DFT results

O on N's site in a stack of monoclinic HfO2(010) between TiN(001) electrodes with 7.5 more O per nm² (4.4 Å inside the electrode from interface 1, at a site bonded to 6 Ti, 9.4×10¹³ per cm²) was studied in r2SCAN meta-GGA (remark: one site in one model), where its length of the shortest bond formed by the O atom, with Ti equals 2.15 Å and its atoms-in-molecules (AIM) net charge on the oxygen atom equals -1.42 e.